First-principles data

1. In-Zn-O in the amorphous phase (In:Zn at. ratio 1:2), O atom (bonded to 2 In and 2 Zn; 3.61 Å from the defect) at an O vacancy (charge 0; the missing O was bonded to 2 In and 2 Zn; nearest metals Zn at 1.7 Å, In at 2.1 Å, In at 2.1 Å, Zn at 2.7 Å and Zn at 3.3 Å): HSE06 on r2SCAN geometries (remark: such values missed their lab check; a learned potential made the glass; it may ionize in a larger cell) quadrupole coupling C_Q of ¹⁷O 2.41 MHz
2. reduced-density amorphous InGaZnO₄ (ρ = 4.75 g cm⁻³), O atom (bonded to 1 In and 2 Ga; 3.92 Å from the defect) at an O vacancy with one H 3.0 Å away (charge -1; as H on metal; the missing O was bonded to 2 In and 1 Zn; the metals nearest to the vacant site are In at 1.4 Å, In at 2.4 Å, Zn at 2.6 Å, Ga at 3.1 Å and In at 3.7 Å): HSE06 on r2SCAN geometries (remark: such values missed their lab check; a learned potential made the glass; metals trap two of the electrons, and in HSE06 such forms are almost never as stable as charge +1) quadrupole coupling C_Q of ¹⁷O 5.71 MHz